First-principles data

According to r2SCAN on HSE06 geometries, Al on Hf's site next to Ti on Hf's site in HfO2 (Pca21) (charge 0, spin 1/2, about C1 symmetry, nucleus: Hf with 7 O at 2.05 to 2.29 Å, 3.57 Å from the atom with the most spin) (remark: a lower, rearranged state exists; the electron may be partly the host's own) has a net spin on the atom (in its Voronoi cell) of 0.000 electrons.